First-principles data

We ran DFT (r2SCAN) on the (11-22) surface of Th5Pb4 (space group P63/mcm) (remark: on (11−22), with the saddle 0.40 eV below the gas) and found that its r2SCAN NH3(g) dissociative chemisorption barrier is 0.00 eV. When the (010) surface of Ca2AlGe2 (space group Ibam) is calculated with DFT (r2SCAN) (remark: on (010), N next to Ca, H to Ca and Ge), the r2SCAN NH3(g) dissociative chemisorption barrier is 0.44 eV, the r2SCAN NH3* dissociation barrier is 1.27 eV and the ETS for NH3 dissociation in r2SCAN is 0.443 eV. When the (112) surface of Zn3GaO4 (space group I-42m) is calculated with DFT (r2SCAN) (remark: on the Zn3Ga side of (112), with the saddle 0.12 eV below the gas), the r2SCAN NH3(g) dissociative chemisorption barrier is 0.00 eV. We ran DFT (r2SCAN) on the (131) surface of Sc5TiN6 (space group C2/m) (remark: on (131), with the saddle 0.06 eV below the gas) and found that its r2SCAN NH3(g) dissociative chemisorption barrier is 0.00 eV.